Formula  Symmetry  System  Method  Remark  Result
(010) Sc3NO3 surface  P21/m, No. 11  6.3 Å thick layer  GGA-PBEsol  -  surface energy 1.92 J/m²
Ti2TaSi6  C222  neutral Ta-on-Ti antisite, 36-atom cell  GGA-PBEsol  -  density of states within about 0.4 eV of the Fermi level 0.291 states/eV per atom
Zr3TiN4  P-1, No. 2  neutral Zr_Ti, 32-atom supercell, elemental reference states  BEEF-vdW  doubtful: it includes the strain energy of another functional's geometry  formation energy -0.13 eV
RbK5As2  P3m1, No. 156  neutral Cu_i, 24-atom supercell, elemental reference states  HSE06  doubtful: it includes the strain energy of another functional's geometry  formation energy 1.38 eV
titanium(III) chloride (TiCl3)  C2/c, No. 15  two-dimensional (2D) nanosheet, 2-layer  HSE06+D3(BJ)  -  largest spin moment on one atom 0.873 μB
Y5Ge3O  P63/mcm  N substituting for O, 1 in 4  r2SCAN+rVV10  -  density of states within about 0.4 eV of the Fermi level 0.326 states/eV per atom
RuGa2Al6  P31m, No. 157  neutral N_i, simulation box of 27 atoms  vdW-DF-cx  -  density of states within about 0.4 eV of the Fermi level 0.302 states/eV per atom
Sr2CoAuN  P4/mmm, No. 123  Fe_Au, substituted fraction x = 1/6  GGA-PBEsol  -  substitution energy 3.60 eV
LaPtCu4  F-43m, No. 216  -  HSE06  -  density of states within about 0.4 eV of the Fermi level 0.402 states/eV per atom
(101) Sr8Ag surface  I4/mmm, No. 139  8.4 Å thick layer  TASK  -  work function 2.14 eV
TaTi4WRu6  Imm2  -  GGA-PBEsol  -  volume 14.4 Å³ per atom
(100) Ag7In3 surface  C2/m, No. 12  7.3 Å thick layer  HSE06  doubtful: it includes the strain energy of another functional's geometry  surface energy 0.81 J/m²
In3Al3N2As4  P3m1  neutral Al vacancy (site 1 of 3), 36-atom cell, from the pure elements  PET-OMAD-S (machine-learned potential)  -  formation energy 3.09 eV
CuCoNiS4  Imma, No. 74  neutral Co_Ni, 28-atom supercell, elemental reference states  GGA-PBEsol  -  formation energy -0.39 eV
Pb3SnSe2Te2  P4mm, No. 99  neutral V_Te (next to 6 Pb), 32-atom supercell, elemental reference states  TM  doubtful: it includes the strain energy of another functional's geometry  formation energy 1.92 eV
sulvanite-type copper vanadium telluride  P-43m, No. 215  Pt_Cu, substituted fraction x = 1/12  r²SCAN  -  lattice constant a 5.915 Å; mean distance from the doped site to its 4 nearest neighbours 2.611 Å; change in volume per atom 0.469 %
Hf2ZrN  Pnna  (110) surface, 9.4 Å film  r²SCAN  -  density of states within about 0.2 eV of the Fermi level 0.755 states/eV per atom
V2CGe  R3m, No. 160  -  LDA  -  density of states within about 0.4 eV of the Fermi level 0.680 states/eV per atom
La2AgIn3  P3m1  neutral La vacancy (site 2 of 2), 36-atom cell  HSE12s  -  density of states within about 0.4 eV of the Fermi level 0.454 states/eV per atom
(10-10) Ba2Ag3In6 surface  P-62m, No. 189  14.9 Å thick layer  HSE06  doubtful: it includes the strain energy of another functional's geometry  surface energy 0.59 J/m²
Pd2AuAgSn4  P2/m, No. 10  neutral Au_Ag, simulation box of 32 atoms  r2SCAN+SOC  -  density of states within about 0.4 eV of the Fermi level 0.352 states/eV per atom
SrAl  Cmcm, No. 63  neutral O_i, simulation box of 32 atoms  r²SCAN  -  largest shift of a host atom 0.200 Å
MnPd9Au2  P4/mmm, No. 123  Cd_Au, substituted fraction x = 1/8  GGA-PBEsol  -  density of states within about 0.4 eV of the Fermi level 1.083 states/eV per atom; spin polarisation near the Fermi level 5.16 %; net spin moment of the cell 20.61 μB; largest spin moment on one atom 3.933 μB
InSbGeTe4  -  Ni substituting for In in a sheet, 1 in 4  HSE06  doubtful  net spin moment of the cell 1 μB